[r²SCAN] Si-rich antiphase boundary on (0 0 1) with displacement vector 1/3[0 0 1] in C11b WSi2: excess volume per area (against the perfect crystal with as many atoms) = -0.18 Å, shortest Si-Si distance = 2.42 Å, shortest Si-W distance = 2.57 Å, shortest W-W distance = 3.21 Å
[r2SCAN + harmonic transition-state theory] titanium disilicide (TiSi2) (Cmcm), C_i diffusion, along [001], the fastest diffusion direction, p(CH4) = p(H2) = 1 bar, assuming a dilute solution and no compound formation (remark: not checked against measurements): log10 of the permeability in atoms/(m s) (100 °C) = -40.7, log10 of the permeability in atoms/(m s) (400 °C) = -10.2, log10 of the permeability in atoms/(m s) (800 °C) = 4.2